Compound	Symmetry	Method	Remark	Mixing energy relative to CaZrS<sub>3</sub> and CaHfS<sub>3</sub> in the Pnma structure [meV atom⁻¹]
Ca2 Hf1 S6 Zr1	Pmc2<sub>1</sub>	PBE	doubtful: it includes the strain energy of another functional's geometry	0.071